1. clean (0001) surface of ruthenium, reaction Ru(tmm)(CO)3 → C7H5O3Ru* + H* (by C-H scission; Ru(tmm)(CO)3 = tricarbonyl(trimethylenemethane)ruthenium) at a full inhibitor layer of hexanethiol (bound by HexSH → C6H13S* + ½ H2; 5.7 per nm²), less one molecule per cell,, A = 1.57 nm² per cell: rev-vdW-DF2//r2SCAN+rVV10 (remark: not checked against measurements) transition-state energy (relative to the separated reactants) 1.05 eV, activation barrier (from the adsorbed state) 1.55 eV, shift of the transition-state energy by the inhibitor (inhibited less uninhibited surface, each at its best site) 4.08 eV, reaction energy (from the separated reactants to the adsorbed products) 0.50 eV
2. a-SiO2 with an OH site density of 4.1 sites/nm², reaction Ru(tmm)(CO)3 → Ru(tmm)(CO)2* + CO (Ru(tmm)(CO)3 = tricarbonyl(trimethylenemethane)ruthenium) at a full inhibitor layer of HCOOH (bound by HCOOH + OH* → CHO2* + H2O; 4.1 per nm²), less one molecule per cell,, A = 1.45 nm² per cell: optB88-vdW//r2SCAN+rVV10 (remark: not checked against measurements; one patch of a glass that a learned potential made; the slab has a lower form) transition-state energy (relative to the separated reactants) 1.10 eV, activation barrier (from the adsorbed state) 1.84 eV, shift of the transition-state energy by the inhibitor (inhibited less uninhibited surface, each at its best site) 0.40 eV, reaction energy (from the separated reactants to the adsorbed products) 0.93 eV, reaction energy (from the separated reactants to the separated products) 1.17 eV
3. amorphous Si3N4, surface groups: 4.3 NH2/nm² + 4.3 NH/nm², reaction N-H* + Ru(tmm)(CO)3 → N-Ru(CO)3(tmm·H)* (Ru(tmm)(CO)3 = tricarbonyl(trimethylenemethane)ruthenium) at a full inhibitor layer of acetic acid (bound by AcOH + NH2* → C2H3O2* + NH3; 4.3 per nm²), A = 1.16 nm² per cell: rev-vdW-DF2//r2SCAN+rVV10 (remark: not checked against measurements; its edge-sharing tetrahedra may be unusually reactive; one patch of a glass that a learned potential made; other bonds change too; the slab has a lower form) transition-state energy (relative to the separated reactants) 2.10 eV, activation barrier (from the adsorbed state) 2.66 eV, shift of the transition-state energy by the inhibitor (inhibited less uninhibited surface, each at its best site) 1.72 eV, reaction energy (from the separated reactants to the adsorbed products) 1.15 eV
4. a-Al2O3 with an OH site density of 7.2 sites/nm², reaction O-H* + MoO2Cl2 → O-MoO2Cl* + HCl at a full inhibitor layer of dichlorodimethylsilane (bound by SiMe2Cl2 + H* → SiC2H6Cl* + HCl; 3.6 per nm²), A = 1.11 nm² per cell: ωB97M-V//r2SCAN+rVV10 (remark: not checked against measurements; one patch of a glass that a learned potential made; the slab has a lower form) transition-state energy (relative to the separated reactants) 1.76 eV, activation barrier (from the adsorbed state) 2.24 eV, reaction energy (from the separated reactants to the adsorbed products) 1.39 eV, reaction energy (from the separated reactants to the separated products) 0.69 eV
5. clean (110) surface of tungsten, reaction MoCl5 → MoCl5* (between the inhibitors) at a full inhibitor layer of ethanol (bound by EtOH → C2H5O* + ½ H2; 6.7 per nm²), A = 1.48 nm² per cell: optB88-vdW//r2SCAN+rVV10 (remark: not checked against measurements; the inhibitors move aside, over an unknown barrier; the top may be a constrained point on the way into the layer) transition-state energy (relative to the separated reactants) -0.20 eV